formula & symmetry & functional & result \\
\hline
Au₃Ba₂P & Pmm2 & r2SCAN & N(EF) 0.35 per eV per atom \\
CaSr₃Ba₂Te₆ & C2/m & r²SCAN+rVV10 & V/N 38 A^3/atom \\